First-principles data

rhombohedral GaYSe<sub>3</sub> [R3m, rhombohedral] was studied in HLE16, where its average electron effective mass equals 0.22 mₑ. tetragonal K<sub>2</sub>SCl<sub>4</sub> [I4/mmm, tetragonal] was studied in LAK (remark: doubtful), where its average electron effective mass equals 0.74 mₑ. Within r²SCAN, tetragonal Ag<sub>2</sub>CaSiS<sub>4</sub> [I-42m, tetragonal] is found to have an average electron effective mass of 0.27 mₑ. ScAl2Ga2N5 [R3m] was studied in r2SCAN+D3(BJ) (remark: doubtful), where its average electron effective mass equals 1.67 mₑ. orthorhombic Y<sub>2</sub>S<sub>2</sub>Se [Immm, orthorhombic] was studied in WC, where its average electron effective mass equals 0.42 mₑ. tetragonal Al<sub>5</sub>P<sub>2</sub>As<sub>2</sub>Sb [I-4m2, tetragonal] was studied in LDA (remark: doubtful), where its average electron effective mass equals 0.42 mₑ. monoclinic ScYNa2Te4 [P2/m] was studied in GGA-PBEsol (remark: doubtful), where its average electron effective mass equals 0.52 mₑ. BAl3P2As2 [Pmm2] was studied in GGA-PBEsol, where its average electron effective mass equals 0.35 mₑ. Mg2CdZnS4 [I-42m] was studied in HSE06, where its average electron effective mass equals 0.23 mₑ. Within r²SCAN, rhombohedral AcKSeTe [R3m, rhombohedral] is found to have an average electron effective mass of 0.54 mₑ. orthorhombic Hg<sub>2</sub>Cd<sub>3</sub>Te<sub>5</sub> [Imm2, orthorhombic] was studied in r²SCAN, where its average electron effective mass equals 0.04 mₑ. Within GGA-PBEsol, orthorhombic GaMgPO [Pca2<sub>1</sub>, orthorhombic] is found to have an average electron effective mass of 0.23 mₑ.